Calculated properties

amorphous SiO2 with 4.1 OH per nm², AsH3 adsorbed, 1.45 nm² cell by rev-vdW-DF2//r²SCAN+rVV10 (remark: not checked against measurements; one patch of a glass that a learned potential made; the slab has a lower form) -> adsorption energy for molecular (undissociated) adsorption, negative if favorable -0.40 eV